With DFT-r2SCAN, we obtain for Sr₂Pt₄In₃Bi (P4̄m2) a Fermi-level density of states g(E_F) in the presence of SOC of 0.40 per eV per atom.

With DFT-r2SCAN, we obtain for Sr₂Ni₄Ga₃Si (P4̄m2) a R(450 nm) of 50 %, a R(550 nm) of 63 %, a R(633 nm) of 66 % and a R(650 nm) of 66 %.

Calculations on NbRhCuGa (F4̄3m) with DFT-r2SCAN yield a distance between the nearest niobium and copper atoms of 2.66 Å, a distance between the nearest niobium and rhodium atoms of 2.66 Å and a distance between the nearest rhodium and gallium atoms of 2.66 Å.

With DFT-r2SCAN, we obtain for SD-Li₂PO₂N a hole mass parallel to the c-axis of 7.4 m₀, a hole effective mass along b of 13 m₀ and an a-axis hole effective mass of 16 m₀.

With r²SCAN+rVV10, we obtain for GdPoCl (P4/nmm) an average volume of gadolinium atoms by Bader partitioning of 18.0 Å^3, an average volume of polonium atoms by Bader partitioning of 39.8 Å^3 and an average volume of chlorine atoms by Bader partitioning of 22.9 Å^3.

Calculations on Cs₂PtH₄ (P4₂/mnm) with DFT-r2SCAN yield a slope of E_g versus pressure of 114 meV/GPa, a calculated volumetric deformation potential of the energy gap of -1.56 eV, a calculated hydrostatic deformation potential of the lowest direct gap (dE/d ln V) of -1.54 eV and an incompressibility K of 13.7 GPa.

Calculations on CePtSn (Pnma) with DFT-r2SCAN yield a Fermi-level density of states g(E_F) in the presence of SOC of 0.85 per eV per atom.

With DFT-r2SCAN, we obtain for ScCo3GeC (P6/mmm) a DOS(E_F) of 0.25 per eV per atom.